the first transition state in the aqueous cleavage of the Si-O bond of Si(OH)2F-OH by F⁻ with NH4⁺, 3 further explicit waters, etchant at 1 mol/L, its parts already together, associative path; at this point: Si-F forms | ωB97M-V/SMD//B3LYP-D4 | Wiberg bond order between the central Si and the leaving O: 0.78 | IAO-derived charge of the silicon center: 1.97 e | IAO charge q(O) of the leaving atom: -0.93 e | WBI(Si–F, forming): 0.17
intermediate in the aqueous cleavage of the Si-O bond of Si(CH3)2-O in the ring Si(CH3)2O(SiH2O) (a cluster model of a low-k organosilicate) by F⁻, 3 further explicit waters, etchant at 1 mol/L, associative path; at this point: adduct | ωB97M-V/SMD//B3LYP-D4 | Wiberg bond order between the central Si and the leaving O: 0.41 | IAO-derived charge of the silicon center: 1.68 e | IAO charge q(O) of the leaving atom: -1.10 e | Wiberg bond index of the newly formed Si–F bond: 0.42
first transition state in the aqueous cleavage of the Si-O bond of Si(OH)3-OC(O)CH3 (a cluster model of deposited SiO2) by OH⁻, 3 further explicit waters, etchant at 1 mol/L, associative path; at this point: Si-O forms and 2 H transfers | ωB97M-V/SMD//B3LYP-D4 | Wiberg bond order between the central Si and the leaving O: 0.52 | IAO-derived charge of the silicon center: 1.87 e | IAO charge q(O) of the leaving atom: -0.68 e | WBI(Si–O, forming): 0.28
first intermediate in the aqueous cleavage of the Si-O bond of Si(OH)3-OH by water (helped by NH3), 3 further explicit waters, etchant at 1 mol/L, associative path; at this point: adduct | ωB97M-V/SMD//B3LYP-D4 | Wiberg bond order between the central Si and the leaving O: 0.67 | IAO-derived charge of the silicon center: 1.88 e | IAO charge q(O) of the leaving atom: -0.89 e
first transition state in the aqueous cleavage of the Si-O bond of Si(SiH3)3-OH (a cluster model of silicon) by water, 3 further explicit waters, in pure water, associative path; at this point: Si-O forms and H transfer | ωB97M-V/SMD//B3LYP-D4 | Wiberg bond order between the central Si and the leaving O: 0.51 | IAO-derived charge of the silicon center: 0.71 e | IAO charge q(O) of the leaving atom: -0.91 e | WBI(Si–O, forming): 0.52
the second transition state in the aqueous cleavage of the Si-O bond of SiF3-OSi(OH)3 (a cluster model of SiO2) by H2O2 (keeping its O-O bond), 3 further explicit waters, etchant at 1 mol/L, associative path; at this point: Si-O forms | ωB97M-V/SMD//B3LYP-D4 | Wiberg bond order between the central Si and the leaving O: 0.60 | IAO-derived charge of the silicon center: 1.99 e | IAO charge q(O) of the leaving atom: -1.02 e | WBI(Si–O, forming): 0.12
first transition state in the aqueous cleavage of the Si-O bond of Si-OH at a corner of the cube Si8O12, whose other corners bear H (a cluster model of SiO2) by HF2⁻, 3 further explicit waters, etchant at 1 mol/L, associative path; at this point: Si-F forms | ωB97M-V/SMD//B3LYP-D4 | Wiberg bond order between the central Si and the leaving O: 0.77 | IAO-derived charge of the silicon center: 1.92 e | IAO charge q(O) of the leaving atom: -0.91 e | WBI(Si–F, forming): 0.21
first transition state in the aqueous cleavage of the Si-O bond of Si(OSiH3)3-OSiH3 (a cluster model of SiO2) by F⁻ with NH4⁺, 3 further explicit waters, etchant at 1 mol/L, its parts already together, associative path; at this point: Si-F forms | ωB97M-V/SMD//B3LYP-D4 | Wiberg bond order between the central Si and the leaving O: 0.61 | IAO-derived charge of the silicon center: 1.89 e | IAO charge q(O) of the leaving atom: -1.01 e | WBI(Si–F, forming): 0.20
second transition state in the aqueous cleavage of the Si-O bond of Si(OH)3-OH by water, 4 further explicit waters, in pure water, associative path; at this point: 2 H transfers | ωB97M-V/SMD//B3LYP-D4 | Wiberg bond order between the central Si and the leaving O: 0.51 | IAO-derived charge of the silicon center: 1.87 e | IAO charge q(O) of the leaving atom: -0.86 e
second transition state in the aqueous cleavage of the Si-O bond of SiF-O at a corner of the prism Si6O9, on the edge between its two triangles, whose other corners bear H (a cluster model of SiO2) by acid hydrolysis with H3O⁺, 3 further explicit waters, etchant at 1 mol/L, associative path; at this point: Si-O forms | ωB97M-V/SMD//B3LYP-D4 | Wiberg bond order between the central Si and the leaving O: 0.67 | IAO-derived charge of the silicon center: 1.93 e | IAO charge q(O) of the leaving atom: -1.01 e | WBI(Si–O, forming): 0.06
third transition structure of acid hydrolysis by H<sub>3</sub>O⁺ of the Si-O bond of Si(OSiH<sub>3</sub>)F<sub>2</sub>-OSiH<sub>3</sub> (SiO<sub>2</sub> cluster model) in water, 2 further explicit waters, etchant at 1 mol/L, associative path; at this point: Si-O breaks and H transfer | ωB97M-V/SMD//B3LYP-D4 | Wiberg bond order between the central Si and the leaving O: 0.21 | IAO-derived charge of the silicon center: 2.03 e | IAO charge q(O) of the leaving atom: -0.84 e
second transition state in the aqueous cleavage of the Si-O bond of Si(OH)3-OGe(OH)3 (a cluster model of SiGe's oxide) by HF with HCl, 3 further explicit waters, etchant at 1 mol/L, its parts already together, associative path; at this point: H transfer | ωB97M-V/SMD//B3LYP-D4 | Wiberg bond order between the central Si and the leaving O: 0.42 | IAO-derived charge of the silicon center: 1.93 e | IAO charge q(O) of the leaving atom: -0.86 e
second transition state in the aqueous cleavage of the Si-O bond of Si(C2H5)(CH3)2-OSiH3 (a cluster model of a silylated oxide or low-k film) by HF2⁻, 3 further explicit waters, etchant at 1 mol/L, associative path; at this point: Si-O breaks and H transfer | ωB97M-V/SMD//B3LYP-D4 | Wiberg bond order between the central Si and the leaving O: 0.21 | IAO-derived charge of the silicon center: 1.55 e | IAO charge q(O) of the leaving atom: -0.95 e
third transition state in the aqueous cleavage of the Si-O bond of Si(OH)3-OSi(CH3)3 (a cluster model of a silylated oxide or low-k film) by water (helped by H3PO4), 3 further explicit waters, etchant at 1 mol/L, associative path; at this point: Si-O breaks | ωB97M-V/SMD//B3LYP-D4 | Wiberg bond order between the central Si and the leaving O: 0.20 | IAO-derived charge of the silicon center: 1.91 e | IAO charge q(O) of the leaving atom: -0.85 e